First-principles data

compound, space group, system, functional, result
La₅InSe₄ (310) surface, I4/m, -, RPBE, adsorption energy of atomic hydrogen at the GGA-RPBE level -0.14 eV
Ge₂Te₃ (0001) surface, P3̄1m, -, RPBE, adsorption energy of atomic hydrogen at the GGA-RPBE level 1.07 eV
Nd3CuGe3, C2/m, (20-1) surface, RPBE, adsorption energy of atomic hydrogen at the GGA-RPBE level -0.21 eV; E_ads of CH₃ (RPBE) 0.60 eV; DFT-RPBE adsorption energy of atomic hydrogen minus that of CH₃ -0.81 eV
Pr₂Ni₁₂Si₇ (101̄0) surface, P6̄, -, RPBE, adsorption energy of atomic hydrogen at the GGA-RPBE level -0.42 eV; adsorption energy of atomic sulfur at the GGA-RPBE level -2.00 eV; RPBE adsorption energy difference E_ads(H) − E_ads(S) 1.58 eV
BaGaGe (101̄4) surface, P6₃/mmc, -, RPBE, adsorption energy of atomic hydrogen at the GGA-RPBE level -0.133 eV; E_ads of CO (RPBE) -0.21 eV; DFT-RPBE adsorption energy of atomic hydrogen minus that of CO 0.07 eV
Hf4Re3Al, Pmmm, (001) surface, RPBE, adsorption energy of atomic hydrogen at the GGA-RPBE level -0.951 eV
Pr₂Ni₁₂Ge₇ (101̄0) surface, P6̄, -, RPBE, adsorption energy of atomic hydrogen at the GGA-RPBE level -0.50 eV; E_ads of CH₃ (RPBE) 0.65 eV; DFT-RPBE adsorption energy of atomic hydrogen minus that of CH₃ -1.15 eV
wurtzite-kesterite Cu₂ZnSiS₄ (010) surface, -, -, RPBE, adsorption energy of atomic hydrogen at the GGA-RPBE level 1.10 eV